[ωB97X-D3(BJ)] gaseous CH2FCN⁺, doublet, cation of: fluoroacetonitrile: Hirshfeld atomic charge of F = 0.03 e, CH2 group charge (Hirshfeld) = 0.52 e, net Hirshfeld charge on the carbon atom carrying no hydrogen atoms = 0.30 e, Hirshfeld atomic charge of N = 0.15 e, F Hirshfeld spin population = 0.06, Hirshfeld spin density on the CH2 group = 0.23
[ωB97X-D3(BJ)] gaseous CH2FO⁻, singlet, anion of: fluoromethoxy radical: Hirshfeld atomic charge of F = -0.37 e, CH2 group charge (Hirshfeld) = -0.12 e, Hirshfeld atomic charge of O = -0.52 e
[ωB97X-D3(BJ)] gaseous C6H5F⁺, doublet, cation of: fluorobenzene: Hirshfeld atomic charge of F = 0.05 e, net Hirshfeld charge on the carbon atom carrying no hydrogen atoms = 0.20 e, lowest sum of Hirshfeld atomic charges over one CH group = 0.13 e, highest Hirshfeld charge on any CH group = 0.22 e, F Hirshfeld spin population = 0.10, Hirshfeld ρ_spin(C not bonded to H) = 0.27
[ωB97X-D3(BJ)] gaseous CH2FCH=CH2⁻, doublet, in loosely held pieces, anion of: 3-fluoropropene (remark: the ion is at best metastable): Hirshfeld atomic charge of F = -0.72 e, F Hirshfeld spin population = 0.00
[ωB97X-D3(BJ)] gaseous HF⁺, doublet, cation of: hydrogen fluoride: Hirshfeld atomic charge of F = 0.55 e, Hirshfeld atomic charge of H = 0.45 e, F Hirshfeld spin population = 0.98, H Hirshfeld spin population = 0.02